a Si dangling bond (backed by three Si) near the interface of SiO2 on Si0.75Ge0.25(001) strained to Si, 0.8 Å into the Si0.75Ge0.25 from interface 2, total charge 0, reaction: Si• + NH3 → Si-NH2 + H; r2SCAN + transition-state theory with a kT/h prefactor (remark: one path at one site in one model; the bonds that change differ from those named; the released atom ends up bonded, not free; the products have a lower arrangement; not checked against measurements); common logarithm of the zero-point-corrected back-reaction rate in s⁻¹ at 125 °C 4.4; common logarithm of the zero-point-corrected back-reaction rate in s⁻¹ at 400 °C 8.1
interface between SiO2 and Si(001) in model 3, Si dangling bond (backed by three Si, a model of the Pb1 centre) near the interface, 1.0 Å into the Si from interface 1, total charge +1, reaction: Si-H → bare Si + H in a nearby bond; HSE06 + transition-state theory with a kT/h prefactor (remark: one path at one site in one model; this method missed its lab check); common logarithm of the zero-point-corrected back-reaction rate in s⁻¹ at 125 °C 7.1; common logarithm of the zero-point-corrected back-reaction rate in s⁻¹ at 400 °C 9.7
a Si dangling bond (backed by three C) near the interface of nitrided SiO2 on the polar faces of 4H-SiC, 0.7 Å into the 4H-SiC from interface 1, the Si face, (0001), of 4H-SiC against nitrided SiO2, total charge 0, reaction: Si• + HF → Si-F + H; HISS + transition-state theory with a kT/h prefactor (remark: one path at one site in one model; the products have a lower arrangement; not checked against measurements); common logarithm of the zero-point-corrected back-reaction rate in s⁻¹ at 125 °C -2.2; common logarithm of the zero-point-corrected back-reaction rate in s⁻¹ at 400 °C 4.2
Si_2O≡Si dangling bond near the Si(001)/Al2O3 interface, 0.6 Å into the Si from interface 1, the upper (001) face of Si against Al2O3, total charge 0, reaction: Si• + H2O → Si-OH + H; r2SCAN+rVV10 + transition-state theory with a kT/h prefactor (remark: one path at one site in one model; the released atom ends up bonded, not free; an end point may not be fully relaxed; more than one step, with one saddle converged; not checked against measurements); common logarithm of the zero-point-corrected back-reaction rate in s⁻¹ at 125 °C 4.5; common logarithm of the zero-point-corrected back-reaction rate in s⁻¹ at 400 °C 8.2